- amorphous InGaZnO4 quenched at 3 K/ps, In atom (bonded to 5 O; to 6 O without the defect; 2.40 Å from the defect) at an O vacancy (charge +2; the missing O was bonded to 2 In, 1 Ga and 1 Zn; nearest metals In at 2.3 Å, Zn at 2.4 Å, In at 2.4 Å, Ga at 2.7 Å and Zn at 3.2 Å): LAK on r2SCAN geometries (remark: such values missed their lab check, which had only other elements; a learned potential made the glass) quadrupole coupling C_Q of ¹¹⁵In -140 MHz